According to ωB97X-D3(BJ), gaseous SiFCl2I⁻ (doublet, anion of: dichlorofluoroiodosilane) has a widest angle at silicon between Si–Cl and Si–F bonds of 102 deg, a θ_min(Cl–Si–I) of 101 deg, a widest angle at silicon between Si–Cl and Si–I bonds of 152 deg and a bond angle ∠(F–Si–I) of 95 deg.